{"compound": "trigonal AlB₂P₃", "space_group": "P3m1", "method": "MS-PBEl", "computed E_g [eV]": 0.45}
{"compound": "rhombohedral cesium gold fluoride CsAuF₆", "space_group": "R3̄m", "method": "WC", "computed E_g [eV]": 2.59}
{"compound": "orthorhombic ordered Sn₀.₁₂₅Ge₀.₁₂₅Si₀.₇₅", "space_group": "Pmm2", "system": "pressurized to 3 GPa", "method": "DFT-PBEsol", "remark": "doubtful: the gap is so narrow that the bands may be crossed or inverted", "computed E_g [eV]": 0.09}
{"compound": "trigonal Y₂O₂Se", "space_group": "P3̄m1", "system": "uniaxially strained by -1% along [112̄0]", "method": "DFT-HSE06", "computed E_g [eV]": 3.16}